DFT results

According to PBEsol on HSE06 geometries, a substitutional hafnium impurity at the aluminum site neighboring a substitutional scandium impurity at the aluminum site in w-AlN (charge 0, spin 1/2, about C1 symmetry, nucleus: Sc with 4 N at 2.05 to 2.11 Å, part of the defect and with the most spin) (remark: not checked against measurements) has a ⁴⁵Sc quadrupolar coupling constant C_Q of 15.1 MHz.

According to PBEsol on HSE06 geometries, a substitutional scandium impurity at the magnesium site in rocksalt MgO (charge 0, spin 1/2, about D4h symmetry, nucleus: Sc with 6 O at 2.14 to 2.21 Å, part of the defect and with the most spin) (remark: not checked against measurements; not a gapped ground state in this method) has a ⁴⁵Sc quadrupolar coupling constant C_Q of -0.08 MHz.

At the r²SCAN on HSE06 geometries level, a substitutional scandium impurity at the hafnium site neighboring a substitutional silicon impurity at the hafnium site in monoclinic HfO2 (charge 0, spin 1/2, about C1 symmetry, nucleus: Sc with 6 O at 2.05 to 2.27 Å, part of the defect, 3.04 Å from the atom with the most spin) (remark: not checked against measurements; a lower, rearranged state exists) shows a ⁴⁵Sc quadrupolar coupling constant C_Q of -34.1 MHz.

At the HSE06 level, Li on Ga's site next to Sc on Ga's site in wurtzite GaN (P63mc) (charge -1, spin 1/2, about C1 symmetry, nucleus: Sc with 4 N at 1.99 to 2.11 Å, part of the defect, 4.65 Å from the atom with the most spin) (remark: not checked against measurements; the sign means little, as η is near 1) shows a ⁴⁵Sc quadrupolar coupling constant C_Q of 13.6 MHz and a η_EFG of 0.94.

According to DD-PBE0 on HSE06 geometries, Sc on Hf's site next to a vacancy of O in HfZrO4 (Pc) (polar orthorhombic phase, Hf and Zr in alternate (001) planes, charge 0, spin 1/2, on the O site with 2 Hf and 1 Zr at a mean 2.11 Å, about C1 symmetry, nucleus: Sc with 6 O at 2.11 to 2.29 Å, part of the defect, 3.91 Å from the atom with the most spin) (remark: not checked against measurements) has a ⁴⁵Sc quadrupolar coupling constant C_Q of -24.7 MHz.